Computed values

Crystal  System  Theory  Center-to-ligand Ge-Cl separation [angstrom]  Germanium–nitrogen distance [angstrom]  Angle Cl-Ge-Cl [degrees]  Cl–Ge–N angle [degrees]
gaseous GeCl2(NH3)  name: amminedichlorogermanium  ωB97X-D3(BJ)  2.236  2.175  99  86